## MgTiPd14 [P4/mmm, no. 123], neutral magnesium on the palladium site (Mg_Pd) (site 2 of 5), 32-atom cell
WC results
remark: doubtful: the average over energy may be far from the value at the Fermi level itself, and can even change the other way
density of electronic states g(E) within roughly 0.4 eV on either side of the Fermi level: 0.980 states/eV per atom

## Ag6Cu5Al [Amm2, no. 38], neutral boron interstitial defect (B_i), 36-atom cell
BEEF-vdW results
density of electronic states g(E) within roughly 0.4 eV on either side of the Fermi level: 0.299 states/eV per atom

## Mo2Cr3Fe [R-3m, no. 166], neutral vacant chromium site (Va_Cr), 24-atom cell
GGA-PBEsol results
density of electronic states g(E) within roughly 0.4 eV on either side of the Fermi level: 1.327 states/eV per atom
spin polarization near the Fermi level: 0.12 %
total magnetization of the cell: 0.511 μ_B
largest on-site spin moment: 0.284 μ_B

## filled skutterudite BaPt4Ge12
LDA results
density of electronic states g(E) within roughly 0.4 eV on either side of the Fermi level: 0.494 states/eV per atom

## MnGaSi [I4/mmm], neutral O interstitial, 30-atom cell
r2SCAN+rVV10 results
density of electronic states g(E) within roughly 0.4 eV on either side of the Fermi level: 0.497 states/eV per atom

## Pt2Al3 [P-3m1], Zn substituting for Pt, 3.57% Zn
r²SCAN results
density of electronic states g(E) within roughly 0.4 eV on either side of the Fermi level: 0.163 states/eV per atom

## μ-Ta7Ni6
r²SCAN results
density of electronic states g(E) within roughly 0.4 eV on either side of the Fermi level: 0.887 states/eV per atom

## Sc3AgZn8 [P3m1, no. 156]
GGA-PBEsol results
density of electronic states g(E) within roughly 0.4 eV on either side of the Fermi level: 0.587 states/eV per atom

## CaCu6Al6 [C2/m, no. 12], neutral aluminum on the copper site (Al_Cu) (site 1 of 2), 26-atom cell
GGA-PBEsol results
density of electronic states g(E) within roughly 0.4 eV on either side of the Fermi level: 0.257 states/eV per atom

## CsCl-type LaIn
LDA+SOC results
density of electronic states g(E) within roughly 0.4 eV on either side of the Fermi level: 0.808 states/eV per atom

## TaMoWReSe8 [Pmm2, no. 25]
LDA results
density of electronic states g(E) within roughly 0.4 eV on either side of the Fermi level: 0.430 states/eV per atom

## TiNbSi2As2 [P4mm], neutral Si vacancy, 24-atom cell
PBEsol+SOC results
density of electronic states g(E) within roughly 0.4 eV on either side of the Fermi level: 0.382 states/eV per atom